According to DFT-PBEsol, CdKRbO₂ (I4mm, tetragonal) (remark: without LO-TO splitting) has a highest optical phonon frequency at Γ of 630 cm^-1.
At the DFT-r2SCAN level, MoW₂Ta₂ (I4mm, tetragonal) (+3% [100] uniaxial strain) (remark: without LO-TO splitting) shows a highest optical phonon frequency at Γ of 246 cm^-1.
At the EAM (force field) level, AuPd₃ (I4/mmm, tetragonal) (-2.25% isotropic strain within the (100) plane) (remark: without LO-TO splitting) shows a highest optical phonon frequency at Γ of 198 cm^-1.
According to DFT-r2SCAN, ordered SnS₀.₂Se₀.₆Te₀.₂ (R3m, rhombohedral) (-1.5% [0001] uniaxial strain) (remark: without LO-TO splitting) has a highest optical phonon frequency at Γ of 196 cm^-1.
At the PET-OMat-S (machine-learned potential) level, InCu₂Sr₂ (Immm, orthorhombic) (remark: without LO-TO splitting) shows a highest optical phonon frequency at Γ of 123 cm^-1.
At the DFT-PBEsol level, VRbI₃ (P6₃/mmc, hexagonal) (in the CsVI₃ lattice) (remark: without LO-TO splitting) shows a highest optical phonon frequency at Γ of 241 cm^-1.
According to PET-MAD-S 1.6 (machine-learned potential), Mg3Se2Te (Imm2) (remark: without LO-TO splitting) has a highest optical phonon frequency at Γ of 296 cm^-1.
According to DFT-PBEsol, WAlO₄ (Cmmm, orthorhombic) (remark: without LO-TO splitting) has a highest optical phonon frequency at Γ of 869 cm^-1.